DFT results

formula	space group	case	method	remark	result
SrAu₂O₄	I4₁/a	strontium on the gold site	r2SCAN with HSE06 band edges	further charges may be stable	no. of unpaired e⁻ (charge 0) 1; no. of unpaired e⁻ (charge -1) 0.00
Mg₂ZnSe₂S	Cmc2₁	magnesium vacancy defect	r2SCAN with HSE06 band edges	-	no. of unpaired e⁻ (charge +2) 0.00; no. of unpaired e⁻ (charge -1) 1; no. of unpaired e⁻ (charge -2) 0.00
PZT 25/75 (Pb₄ZrTi₃O₁₂)	I4mm	chromium atom occupying a zirconium lattice site	r2SCAN with HSE06 band edges	-	no. of unpaired e⁻ (charge +2) 0.00; no. of unpaired e⁻ (charge +1) 1; no. of unpaired e⁻ (charge 0) 2; no. of unpaired e⁻ (charge -1) 3
SrBi6O4(PO4)4	P-1	Sr on Bi's site, site 2i at 0.44 0.79 0.08	r2SCAN with HSE06 band edges	further charges may be stable	no. of unpaired e⁻ (charge +1) 0.00; no. of unpaired e⁻ (charge 0) 1; no. of unpaired e⁻ (charge -1) 0.00